Computed values

Formula	Space group	Theory	Remark	Result
Ba2MnO4	No. 62	r2SCAN+U	-	volume 16.6 Å³/atom
FeV6Sb3O24	No. 146	r2SCAN+U shifted to the HSE06 gap	-	refractive index at long wavelengths 1.94; electronic permittivity 3.76; refractive index at 589 nm 2.00; birefringence at long wavelengths 0.009; birefringence at 589 nm 0.010; Abbe number 20
PtZn8	No. 139	r²SCAN	-	reflectance (450 nm) 73 %; reflectance (550 nm) 77 %; reflectance (633 nm) 79 %; reflectance (650 nm) 79 %
Zr2FeZn	P4/mmm	r²SCAN	-	states at the Fermi level 0.60 per eV per atom
KAgF3	No. 62	r2SCAN shifted to the HSE06 gap	-	refractive index at long wavelengths 2.16; electronic permittivity 4.66; refractive index at 589 nm 2.77; birefringence at long wavelengths 0.407; birefringence at 589 nm 0.808; onset of direct absorption at 1 per μm 2.24 eV
Li8Bi2PdO10	C2/m	r2SCAN shifted to the HSE06 gap	-	refractive index at 589 nm (along b) 2.08; refractive index at 589 nm (at 18° from a) 2.12; refractive index at 589 nm (at 34° from c) 2.36
Rb3Dy2BiTe6	No. 12	r2SCAN+rVV10 shifted to the HSE06 gap	4f levels left out	onset of direct absorption at 1 per μm 2.95 eV; calculated onset above band gap 0.28 eV; onset of direct absorption at 10 per μm 2.95 eV; direct absorption at 589 nm 0.00 per μm; efficiency of an ideal solar cell 0.5 μm thick by direct absorption 4.6 %
Cs2KHTe	No. 123	r2SCAN+rVV10	-	hole mass (in the ab plane) 1.6 m_e; hole mass (along c) 0.42 m_e
SrLa7	No. 225	r²SCAN	-	plasma frequency 2.68 eV; rms Fermi velocity 2.91 ×10⁵ m/s; resistivity times mean free path 21.8 ×10⁻¹⁶ Ω m²
BaPd2O4	I41/a	r²SCAN	-	resistivity times mean free path along worst axis 33.1 ×10⁻¹⁶ Ω m²; spin polarisation of current -98 %
Cs2RbTl3Cl6	No. 12	r2SCAN+rVV10	-	nearest neighbours (Tl–Cl) 3.13 Å; nearest neighbours (Rb–Cl) 3.24 Å; nearest neighbours (Cs–Cl) 3.39 Å
eta-carbide Mo4Ni2C	-	r²SCAN	-	plasma frequency 3.53 eV; rms Fermi velocity 3.01 ×10⁵ m/s; resistivity times mean free path 12.9 ×10⁻¹⁶ Ω m²
Mo2N	No. 25	r²SCAN	-	states at the Fermi level 0.43 per eV per atom
Pd5AlTe	No. 123	r²SCAN	-	energy of formation -0.51 eV/atom
Nb2V3Ge	P63/mmc	r²SCAN	-	states at the Fermi level per eV per atom of its element (Nb 4d) 0.75; states at the Fermi level per eV per atom of its element (V 3d) 1.09; states at the Fermi level per eV per atom of its element (Ge 4s) 0.035; states at the Fermi level per eV per atom of its element (Ge 4p) 0.25
Zr2RhAu	No. 38	r²SCAN	-	interband ε2 (0.5 eV) 78; interband ε2 (0.75 eV) 56; interband ε2 (1 eV) 44; interband ε2 (1.25 eV) 34; interband ε2 (1.5 eV) 25; interband ε2 (2 eV) 18